{"formula": "413 MAX phase AlTi₄N₃(10-10)", "xc": "PET-MAD, on structures that it relaxed and DFT didn't", "remark": "on (10−10), next to Al and Ti", "dissociation barrier of adsorbed N₂ (MLIP, on MLIP-relaxed structures) [eV]": 0.42, "transition-state energy ETS for dissociative adsorption of N₂ (ML force field for both relaxation and energies) [eV]": -0.54, "N₂ dissociation final-state energy EFS (adjacent fragments, ML potential energies and geometries) [eV]": -3.64}
{"formula": "Hf₄NiN₂(130)", "sg": "Cmcm", "xc": "PET-MAD, on structures that it relaxed and DFT didn't", "remark": "on (130), next to Hf and Ni", "dissociation barrier of adsorbed N₂ (MLIP, on MLIP-relaxed structures) [eV]": 0.88, "transition-state energy ETS for dissociative adsorption of N₂ (ML force field for both relaxation and energies) [eV]": -1.99, "N₂ dissociation final-state energy EFS (adjacent fragments, ML potential energies and geometries) [eV]": -5.37}